monolayer WTeSe stacked on monolayer MoSe$_2$ by HSE06 with r2SCAN's spin-orbit shift -> computed lower sheet's gap 1.795 eV, computed upper sheet's gap 1.493 eV
monolayer MoS$_2$ stacked on monolayer Cu$_2$WS$_4$ by r2SCAN+rVV10 with HSE06 band edges (remark: this method failed a lab check: barrier for holes) -> hole barrier from the lower sheet into the upper -0.122 eV
InS(010) [Pnnm]/C(111) [Fd-3m] junction by r2SCAN+rVV10 -> shortest distance across 1.84 Å
Si in place of Ga at the interface of HfN(111) on GaN(0001), 0.71×10¹⁴ per cm² by DFT (r2SCAN) (remark: the reference site may not be converged; an idealized interface; this method failed its lab check on Si and Ge) -> segregation energy (from the interior of GaN) -0.75 eV
As in place of Si at the interface of Ti3SiC2(0001) on 4H-SiC(0001), 3.05×10¹⁴ per cm² by hybrid DFT (HSE06) (remark: carriers limit the shift; a lone dopant may differ; an idealized interface; the same calculation in r2SCAN failed its lab check on Si and Ge) -> shift of the electron barrier (doped less clean) -0.55 eV
Ni(111)/SrO(110) interface by r2SCAN+rVV10 -> spacing 2.35 Å
ZrRu$_2$/CdZnTe$_2$(001) interface by DFT (r2SCAN) -> interface energy 0.52 J/m²
In0.0625Ga0.9375Sb/InAs on GaSb(110) by HSE06+SOC -> electron barrier from the first layer into the second -0.882 eV, hole barrier from the first layer into the second 0.626 eV, computed first layer's gap 0.510 eV, computed second layer's gap 0.253 eV
interstitial Cl at the Al(001)/Si(001) interface, 1.69×10¹⁴ per cm² by DFT (r2SCAN) (remark: the contact is strongly strained; a lone dopant may differ; an idealized interface; this method failed its lab check) -> partition energy (inside Al less inside Si) -1.07 eV
IrGe$_4$(0001) [P3$_1$21]/CrCl$_3$(0001) [R-3] junction by r2SCAN+rVV10 (remark: this method failed a lab check: work of separation) -> work of separation 0.25 J/m²
W$_2$B(001) [I4/mcm]/ZnSiAs$_2$(100) [I-42d] junction by r2SCAN+rVV10 -> shortest distance across 2.52 Å, interface dipole 0.23 eV
Li on In2AsP(110) by r2SCAN with HSE06 band edges (remark: this method failed a lab check: a barrier's change between two contacts on one III–V crystal; this method failed a lab check: a barrier's change between two nitrides or other such compounds on Si or Ge) -> electron barrier -0.92 eV, hole barrier 1.67 eV
TiAl(001) [P4/mmm]/Cu$_2$MgSiSe$_4$(110) [Pmn2$_1$] by r2SCAN+rVV10 with HSE06 band edges (remark: this method failed a lab check: a barrier's change between two metals on one substrate) -> electron barrier 1.09 eV, hole barrier 1.02 eV
ScIn$_3$/GaN(000-1) interface by r2SCAN with HSE06 band edges (remark: this method failed its lab check) -> electron barrier 1.19 eV, hole barrier 1.96 eV
GaAs/Si0.03125Ge0.96875 on Ge(110) by HSE06+SOC -> hole barrier from the first layer into the second -0.567 eV, computed first layer's gap 1.306 eV, computed second layer's gap 0.724 eV
Co(100) [Fm-3m]/AlInP$_2$(001) [P-4m2] [zincblende (100)] junction by r2SCAN+rVV10 -> shortest distance across 2.18 Å, interface dipole 0.48 eV
AlP(100) [F-43m]/Sr$_2$Si(001) [Pnma] junction by r2SCAN+rVV10 -> work of separation 1.47 J/m², shortest distance across 2.26 Å, interface dipole 3.32 eV
monolayer PbI2 on Bi(0001) by r2SCAN+rVV10 with HSE06 band edges (remark: this method failed a lab check: a barrier's change between two contacts, against spectra) -> hole barrier 2.668 eV
Ti$_3$Bi gate on a-ZrO$_2$ by DFT (r2SCAN) (remark: a learned potential made the glass; this method failed a lab check: effective work function on HfO₂) -> effective work function 3.740 eV
PtCoO$_2$(0001) [R-3m]/Er$_2$O$_2$Se(0001) [P-3m1] junction by r2SCAN+rVV10 -> shortest distance across 2.06 Å, interface dipole 1.07 eV
Si$_{1-x}$Ge$_x$ (x = 0.65625)/Si$_{1-x}$Ge$_x$ (x = 0.5) heterojunction (substrate: Ge(110)) by HSE06+SOC -> electron barrier from the first layer into the second -0.102 eV, hole barrier from the first layer into the second 0.093 eV, computed first layer's gap 0.902 eV, computed second layer's gap 0.893 eV
YMg(110) [Pm-3m]/YbHg(110) [Pm-3m] junction by r2SCAN+rVV10 -> work of separation 2.25 J/m², shortest distance across 3.09 Å, contact potential 0.46 eV
GaN channel with an a-Al$_{0.9}$Sr$_{0.1}$O$_{0.88}$N$_{0.38}$ dielectric by dielectric-dependent PBE0 (remark: a learned potential made the glass) -> computed insulator gap 5.076 eV
crystalline Ni$_3$Ta gate on a-HfO$_2$ by DFT (r2SCAN) (remark: a learned potential made the glass) -> work function of the parted electrode 4.278 eV, unrelaxed work of separation 3.334 J/m²
C2/c Ta2O5(100) on P-6m2 WN(0001) by r2SCAN+rVV10 (remark: this method missed its lab check) -> static permittivity of the film along the normal 28.2
Fm-3m Al(111) on Pnnm InS(101) by r2SCAN+rVV10 (remark: this method failed a lab check: work of separation) -> work of separation 0.82 J/m²
Pd$_5$B$_2$(100) [C2/c]/GaAs(110) [F-43m] junction by r2SCAN+rVV10 -> shortest distance across 2.39 Å, interface dipole -0.14 eV
La$_2$Hf$_2$O$_7$(110) [Fd-3m]/Au(111) [Fm-3m] junction by r2SCAN+rVV10 (remark: this method missed its lab check) -> electronic permittivity of the film along the normal 4.33
LiAlSi(110) [F-43m]/HfO$_2$(100) [P4$_2$/nmc] junction by r2SCAN+rVV10 -> work of separation 1.28 J/m², shortest distance across 1.85 Å, interface dipole 1.32 eV
Cu(001)/corundum-type Al$_2$O$_3$(01−12) interface by r2SCAN+rVV10 with HSE06 band edges -> electron barrier 4.06 eV [experiment: Cu on Al2O3 (amorphous): Schottky barrier for electrons 3.6 eV (ALD film on (100) Si, not crystallized, internal photoemission)]
Cu$_3$Se$_2$/AlGaSb$_2$(110) interface by DFT (r2SCAN) -> interface energy -0.14 J/m²
monolayer PtS$_2$ stacked on monolayer ZrSeS by r2SCAN+rVV10 with HSE06 band edges -> electron barrier from the lower sheet into the upper 0.590 eV